First-principles data

Within RPBE-D3//r2SCAN+rVV10, trifluoroacetylacetone (enol) adsorbed on Si(100)-(2×1), with one H on each dimer atom (coverage 0.85 per nm², reacted: C5H6O2F3 (with H from the surface, on Si), 1 O-H bond opened and 1 O-H bond formed) (remark: not checked against measurements; other products may be lower) is found to have a reactive adsorption energy from the gas (negative if exothermic) of -1.03 eV. Within LAK, CaZn2 (space group P6_3/mmc) (r²SCAN geometry) is found to have a mean Fermi velocity of 6.71 ×10⁵ m/s. Ruthenium diffusing by the vacancy mechanism in nickel monoaluminide (NiAl) (space group Pm-3m) (Ni-site substitutional–vacancy pair, vacancy also on the Ni site) was studied in r2SCAN meta-GGA, where its magnetic moment of Ru (at the transition state) equals 0.0 μB, its relaxation volume (at the transition state) equals 5.1 Å³ and its shortest Ru-Al distance (at the transition state) equals 2.34 Å. Within DFT (PBEsol), GeIrSc (space group Pnma) (after r2SCAN structural relaxation, unit cell with b < a < c) is found to have a product ρλ of resistivity and mean free path (constant mean free path, along a) of 53.2 ×10⁻¹⁶ Ω m², a product ρλ of resistivity and mean free path (constant mean free path, along b) of 35.6 ×10⁻¹⁶ Ω m², a product ρλ of resistivity and mean free path (constant mean free path, along c) of 37.6 ×10⁻¹⁶ Ω m² and a product ρλ of resistivity and mean free path (constant mean free path, from the conductivity's mean over directions) of 40.8 ×10⁻¹⁶ Ω m². Pca2₁ HfO2 with 12.5% Bi on cation sites, compensated by vacancies on 3.12% of O sites (zero stress, single Hf28Bi4O62 SQS, single domain, axis 1 ∥ long axis, axis 3 ∥ P (fluorite reference)) was studied in r2SCAN+rVV10 (remark: not checked against measurements), where its piezoelectric constant d33 equals -2.3 pm/V, its piezoelectric constant d31 equals -4.5 pm/V, its piezoelectric constant d32 equals -2.3 pm/V, its piezoelectric constant d15 equals -8.1 pm/V, its piezoelectric constant d24 equals 6.8 pm/V and its piezoelectric constant d33,f of a clamped film (along c) equals -4.42 pm/V. Within RPBE, O diffusion along the (11-22)[1-100] symmetric tilt grain boundary in hcp Ru (remark: the same calculation in r2SCAN missed its lab check) is found to have an energy of the substitutional O above the most stable state of O there of 0.31 eV and an energy of the interstitial O above the most stable state of O there of 0.00 eV. rock salt-type AlN:La (8.33% of cations) (zero stress, one Al44La4N48 special quasirandom structure (SQS)) was studied in DFT-LDA (remark: the same calculation in r2SCAN+rVV10 missed its lab check), where its energy relative to the wurtzite phase equals 339.5 meV per formula unit. Within rev-vdW-DF2, Rh_Ti in TiSi2(111) (C54 phase, Si-terminated, site depth 1.0 Å) (cell edges a₀ < b₀ < c₀) (remark: this method missed its lab check on pure metals; the clean surface is partly reconstructed) is found to have a substitution energy (Rh taken from solid Rh, Ti returned to solid Ti) of -0.17 eV and a segregation energy (from the like site 4.7 Å deep, negative if this site is favored) of -0.99 eV. Sn-doped InGaZnO4 (R3m, 4% of Ga sites, 4.9×10²⁰ cm⁻³) (crystalline, separate Ga and Zn layers, periodic dopants (q = 0), undoped r2SCAN cell, w/o SOC) was studied in LAK on r2SCAN geometries (remark: the same calculation in HSE06 missed its lab check), where its optical effective mass along c (undoped host with as many electrons in rigid bands) equals 0.361 m_e and its optical effective mass perpendicular to c (undoped host with as many electrons in rigid bands) equals 0.358 m_e. Within rev-vdW-DF2//r2SCAN+rVV10, (2,4-dimethylpentadienyl)(ethylcyclopentadienyl)ruthenium adsorbed on bare W(110) (1.13 nm² cell) (remark: this method missed its lab check on desorption; crowded by its periodic images; the adsorbed molecule has a nearly broken bond) is found to have a molecular adsorption energy (negative if bound) of -3.83 eV. Within ωB97M-V/SMD//B3LYP-D4 with no outer waters, aqueous-phase C6H14NO3⁻ (singlet, protonated at alcohol O ×2; ligand, in any protonation state: triethanolamine) is found to have a HOMO energy of -7.473 eV, a LUMO energy (may be a diffuse state) of 1.270 eV, a continuum solvation energy of -258.0 kJ/mol and a dipole moment (about the center of mass) of 9.51 D. the dissociation of adsorbed NH3 into adsorbed NH2 and H on Rh(111) with 1.3 preadsorbed Cp ligands per nm² (cell cross-section 1.57 nm^2) was studied in RPBE//rev-vdW-DF2 (remark: not checked against measurements), where its reaction energy (each species adsorbed separately) equals 0.24 eV. Within DFT-LDA, polar Pca2₁ HfO2 with cation-site V and anion-site N fractions of 3.12% and 1.56% respectively (unstressed, a single quasi-random Hf31VO63N supercell, uniform P reversal in which polar and spacer layers trade places) (remark: not checked against measurements) is found to have a switching barrier of 118.8 meV per formula unit, an energy of the reversed state relative to the start, with the dopants left in place of 10.1 meV per formula unit and a spontaneous polarization (half the charge switched along c) of 55.8 μC/cm². Within ωB97M-V//ωB97X-D3(BJ), gaseous Ru(allyl)2 (name: bis(allyl)ruthenium) (remark: not checked against measurements; a ground state's spin is unsure) is found to have a vertical ionization energy of 6.97 eV, an adiabatic ionization energy of 6.47 eV and an adiabatic electron affinity of 1.12 eV. Within r2SCAN-D4//ωB97X-D3(BJ), bond scission in a free Se(NH2) molecule yielding Se and NH2 (remark: not checked against measurements) is found to have a bond dissociation energy at 0 K of 2.74 eV. The reaction Hf(NMe2)4 → HfC8H24N4(H2)* (in which the surface's O-H bond parts, with what it took from the surface in brackets; Hf(NMe2)4 = tetrakis(dimethylamido)hafnium) at a full inhibitor layer of bis(dimethylamino)dimethylsilane (bound by SiMe2(NMe2)2 + H* → SiC4H12N* + C2H7N; 3.1 per nm²), less one molecule per cell, on a-Ta2O5 with a surface OH coverage of 4.7 per nm² (simulation cell cross-section 1.27 nm²) was studied in rev-vdW-DF2//r2SCAN+rVV10 (remark: not checked against measurements; a lower path may exist; from a constrained structure, not a true saddle; one patch of a glass that a learned potential made; the slab has a lower form), where its transition-state energy (relative to the separated reactants) equals 0.14 eV and its activation barrier (from the adsorbed state) equals 0.78 eV. Within ωB97M-V//ωB97X-D3(BJ), the gas-phase dissociative electron attachment e⁻ + ZnH(SiMe3) → ZnH⁻ + SiMe3 (remark: not checked against measurements) is found to have a thermochemical threshold energy at 0 K of 2.11 eV. Within ωB97M-V//r2SCAN+rVV10, the reaction O-[C4H12NSi]* + Hf(NMe2)4 → O-Hf(NMe2)3* + [C4H12NSi]NMe2 (Hf(NMe2)4 = tetrakis(dimethylamido)hafnium) at a full inhibitor layer of bis(dimethylamino)dimethylsilane (bound by SiMe2(NMe2)2 + H* → SiC4H12N* + C2H7N; 2.0 per nm²), less one molecule per cell, on β-Si3N4(0001) with 6.0 OH and 6.0 NH per nm² (1.50 nm² cell) (remark: not checked against measurements; a structure isn't fully relaxed; from a constrained structure, not a true saddle; the slab has a lower form; the true top may be higher) is found to have a transition-state energy (relative to the separated reactants) of 0.66 eV and an activation barrier (from the adsorbed state) of 1.86 eV. C2H2 adsorbed on Mo(321) was studied in RPBE//rev-vdW-DF2 (remark: the same calculation in rev-vdW-DF2 missed its lab check on binding energies), where its harmonic free energy of adsorption at 10 Pa (200 °C) equals -1.92 eV, its harmonic free energy of adsorption at 10 Pa (300 °C) equals -1.66 eV and its harmonic free energy of adsorption at 10 Pa (400 °C) equals -1.40 eV. Within r2SCAN+rVV10, a (111)-cut slab of cubic HfO2 (P-43m) with 5 cationic layers and vacuum on both sides (at -4.5% biaxial strain, bare, held to its symmetry) (remark: not checked against measurements) is found to have an in-plane stress along the cell's 6.84 Å edge (of the equally strained bulk crystal, positive if tensile) of -9.98 GPa, an in-plane stress perpendicular to the cell's 6.84 Å edge (of the equally strained bulk crystal, positive if tensile) of -10.01 GPa and an in-plane shear stress magnitude along the cell's 6.84 Å edge (of the equally strained bulk crystal) of 0.03 GPa. Within RPBE, an O vacancy near the interface of Si4O5N2 on Si(001) (4.7 Å into the amorphous Si4O5N2 from interface 1, total charge 0, reaction: among the atoms of Si-Si + a free H atom, a step that forms Si-H) (remark: one path at one site in one model; a more direct path may be much lower; a doubtful saddle; no saddle lies above both ends; more than one step, with one saddle converged; not checked against measurements) is found to have an energy of the transition state relative to the neutral site alone and a free H atom of 0.22 eV. HfI4 on non-crystalline SiO2 with 4.1 F per nm² (molecular adsorbate, areal density 0.69 nm⁻²) was studied in r2SCAN+rVV10 (remark: one small patch, and a learned potential made the glass; the surface is metastable, as it has a lower form), where its shortest nonbonded distance from adsorbate Hf to surface F equals 3.62 Å and its largest change in Hf-I bond length on adsorption equals 0.010 Å. Within HSE06 hybrid DFT, interstitial potassium in rhombohedral germanium telluride (remark: the guest may have taken a host atom's site; this charge state isn't settled) is found to have a distance from the K atom to its nearest neighbour, Ge (charge +1) of 3.06 Å and a distance from the K atom to its nearest neighbour, Te (charge -1) of 3.22 Å. Within r2SCAN+rVV10, the reaction HCl(g) → HCl(surface, split or whole) on HCl-treated bixbyite In2O3(111) (bare before treatment, 3.4 HCl/nm² adsorbed) (1.78 nm^2 surface supercell) (remark: not checked against measurements) is found to have a mean reaction energy (from zero up to this coverage) of -2.10 eV and a mean reaction energy (from 1.7 per nm² up to this coverage) of -1.53 eV. the gas-phase reaction La(SMe)3 → La(SMe)2 + SMe was studied in ωB97M-V//PBE0-D3(BJ) (remark: not checked against measurements), where its bond dissociation enthalpy at 298 K equals 382.8 kJ/mol, its Gibbs energy of reaction at 298 K and 1 bar equals 329 kJ/mol, its Gibbs energy of reaction at 500 K and 1 bar equals 290 kJ/mol and its Gibbs energy of reaction at 700 K and 1 bar equals 251 kJ/mol. Within harmonic transition-state theory on rev-vdW-DF2, the ligand detachment step from IrO(chd)* to chd* + IrO* at the Ir(211) surface (chd: 1,3-cyclohexadiene) (remark: this method missed its lab check on barriers; DFT didn't follow the whole path) is found to have a log10 of the forward rate constant in s⁻¹ (200 °C) of 12.0, a log10 of the forward rate constant in s⁻¹ (300 °C) of 12.1, a log10 of the forward rate constant in s⁻¹ (400 °C) of 12.2 and a log10 of the backward rate constant in s⁻¹ (300 °C, per site at unit coverages) of 1.6. Within ωB97M-V//ωB97X-D3(BJ), the reaction MoF5(g) + Si2H6(g) → Mo(SiH3)F4(g) + SiH3F(g) (remark: not checked against measurements; part of the path wasn't followed, so the barrier may be higher) is found to have a transition-state enthalpy at 298 K (relative to the separated reactants, doublet path) of 27.4 kJ/mol. substitutional La on the Al site at the 180° domain wall lying in the (21-30) plane of wurtzite AlN (IDB* with kinks 2.5 u.c. apart, migration step = shift of the existing kinks, q = 0, A_wall = 82 Å² per defect) was studied in HSE06 on r2SCAN+rVV10 geometries (remark: not checked against measurements; a deeper place may be missing), where its binding energy to the wall (positive if they attract) equals 0.073 eV. the rutile phase of TiO2 ((101) film strained 25% of the way to the lattice of MoO2, space group P21/c, the ideal rutile cell's axes) was studied in DFT-LDA (remark: the same calculation in r2SCAN+rVV10 missed its lab check; r2SCAN+rVV10 missed a lab check of how strain shifts anatase's soft mode; undoped rutile TiO2 comes out much too soft), where its soft-mode frequency along a equals 85 cm-1, its soft-mode frequency along b equals 82 cm-1, its soft-mode frequency along c equals 85 cm-1, its soft-mode share of the ionic permittivity along a equals 0.43, its soft-mode share of the ionic permittivity along b equals 0.28 and its soft-mode share of the ionic permittivity along c equals 0.85. the gas-phase ion-pair formation e⁻ + Mo(cod)(CO)4 → Mo(cod)(CO)3⁻ + CO⁺ + e⁻ (cod: 1,5-cyclooctadiene) was studied in B2GP-PLYP-D3(BJ)//ωB97X-D3(BJ) (remark: not checked against measurements), where its thermochemical threshold energy at 0 K equals 14.22 eV. Within optB88-vdW on rev-vdW-DF2 geometries, an ordered monolayer of the phosphonic acid C18H39O3P (R-PO(OH)2 → RPO3H* + ½ H2, R = octadecyl) on bare Ag(111) surface (molecular coverage 3.47 nm⁻², 1 per periodic cell) (remark: not checked against measurements; noisy by about 0.05 eV) is found to have a work function of the uncoated surface of 4.81 eV. Within r2SCAN meta-GGA, an O atom (bonded to 2 Ga and 1 Zn; to 1 In, 2 Ga and 1 Zn without the defect; 2.67 Å from the defect) at an O vacancy (charge +2; the missing O was bonded to 2 Ga and 1 Zn; nearest metals Ga at 2.3 Å, Zn at 2.6 Å, Ga at 3.0 Å, Ga at 3.4 Å and Zn at 3.4 Å) in amorphous InGaZnO4 (remark: not checked against measurements; a learned potential made the glass; without the cell's charged background, about 0.2 eV higher per unit of positive charge; with the core hole its sign may differ) is found to have an initial-state O 1s binding-energy shift (relative to its element's mean in the defect-free film) of -0.10 eV and an initial-state O 1s binding-energy shift (relative to the same atom without the defect) of -0.03 eV.